Calculated properties

DFT (PBEsol) predicts that NaBaCeSbO6 (F-43m) (-1.5% uniaxial strain along [111], other dimensions held) (remark: doubtful: the cells may differ in a second way, such as a distortion that only some of them made, so their differences needn't come from the stated change) has a mean distance to the nearest neighbour of 2.180 Å, a shortest distance from Ce to its first shell of neighbours of 2.184 Å and a longest distance from Ce to its first shell of neighbours of 2.194 Å.